DFT results

SrAs2Se2S2 (space group P1) / rSCAN / cell volume per atom 28.2 Å^3/atom
BeTlCl3 (space group C2/m) / r²SCAN+rVV10 / cell volume per atom 24.0 Å^3/atom
Mg6AuGa (space group I4/mmm) / r²SCAN+D3(BJ) / cell volume per atom 19.5 Å^3/atom
BaSrNiPtPb6 (space group Amm2) / PET-OMat-S (machine-learned potential) / cell volume per atom 29.6 Å^3/atom